## Sc4SiTe3 [Pm-3m]
DFT-PBEsol results
B0: 76 GPa

## GaMnAg2Se4 [Aem2]
DFT (r2SCAN) results
remark: doubtful: it includes the strain energy of another functional's geometry
E_f: -0.5 eV atom⁻¹

## Fe3CrTe4 [P-43m], -2% biaxial strain in the (001) plane
DFT (LDA) results
density of states within about 0.2 eV of the Fermi energy: 1.472 states/eV per atom
spin polarisation near the Fermi level: -37.14 %
maximum local spin moment: 2.286 μB

## bismuth [Pnma], at 4 GPa
DFT (r2SCAN) results
calculated energy band gap: 0.0 eV
observed: Bi (phase not stated): band gap 0.8 eV (monolayer, planar honeycomb bonded to SiC(0001), topologically nontrivial gap)

## SnAg4Au4 [I4/mmm]
r2SCAN+SOC results
calculated energy band gap: 0.0 eV

## hexachlorobenzene (C6Cl6)
r2SCAN+D3(BJ) results
arithmetic mean of the Voigt and Reuss shear moduli: 5.55 GPa
VRH Young's modulus: 14.27 GPa
νH: 0.287

## MoV2Ge2 [P4/mbm], -1% biaxial strain in the (110) plane
DFT (r2SCAN) results
mean atomic volume: 14 A^3/atom

## TlHg2LiTe4 [I-42m]
DFT-PBEsol results
mean atomic volume: 34 A^3/atom

## GaCuDy2 [P4/mmm], -1.5% uniaxial strain along [001]
SevenNet-l3i5 (machine-learned potential) results
remark: not the ground state
strain-induced change in total energy: 0.766 meV per atom
uniaxial normal stress (compression negative): -0.757 GPa

## Ag2KAsO4 [I222]
rMS-RPBEl results
E_f: -0.9 eV atom⁻¹

## Sr4PbSe5 [I4/mmm], on the lattice of Sr4PbS5
DFT (r2SCAN) results
nearest-neighbor distance averaged over all atoms: 3.011 Å
mean distance d_avg of the 6 nearest atoms from the Se site: 3.017 Å

## AuAsF6 [Fm-3m]
DFT (LDA) results
E_f: -1.7 eV atom⁻¹

## AlAgSiTe2Se2 [P1]
PET-OMAD-S (machine-learned potential) results
arithmetic mean of the Voigt and Reuss shear moduli: 17.90 GPa
VRH Young's modulus: 45.53 GPa
highest Γ-point phonon frequency of the simulation cell: 408.8 cm-1
E_rel (reference: C2 ordering, 100% unlike pairs): 16.34 meV per atom
νH: 0.272
polycrystalline longitudinal sound velocity: 3.372 km s⁻¹

## Zn3BaSi [P4/nmm]
SevenNet-0 (machine-learned potential) results
remark: doubtful: it relaxed to a cell whose proportions differ from the given one's by over 8%
mean atomic volume: 22 A^3/atom

## BiCdBaBr [P4/nmm]
DFT (r2SCAN) results
B0: 29 GPa

## Cd6BeTe7 [R3]
DFT (r2SCAN) results
hole effective mass mh* harmonically averaged over directions: 0.238 mₑ
arithmetic mean of the Voigt and Reuss shear moduli: 16.53 GPa
VRH Young's modulus: 43.93 GPa
elastic stiffness c11: 68.49 GPa
elastic stiffness c12: 31.34 GPa